crystal	space group	case	method	remark	result
monoclinic ZrO$_{2}$	-	complex of the O vacancy and a Ga-on-Zr substitution, charge 0, spin 1/2, on the O site with 3 Zr at a mean 2.09 Å, about C1 symmetry, nucleus: Zr with 6 O at 2.04 to 2.26 Å, with the most spin	DD-PBE0 on HSE06 geometries	not checked against measurements; this charge is never the stable one	quadrupole coupling eQVzz/h of ⁹¹Zr -54.9 MHz
ordered Hf$_{0.5}$Zr$_{0.5}$O$_{2}$	Pc, #7	complex of a W-on-Hf substitution and a Mg-on-Hf substitution, polar orthorhombic phase, Hf and Zr in alternate (001) planes, charge +1, spin 1/2, about C1 symmetry, nucleus: Zr with 7 O at 2.02 to 2.28 Å, 2.28 Å from the atom with the most spin	DD-PBE0 on HSE06 geometries	-	quadrupole coupling eQVzz/h of ⁹¹Zr -33.9 MHz; net spin on the atom (in its Voronoi cell) -0.011 electrons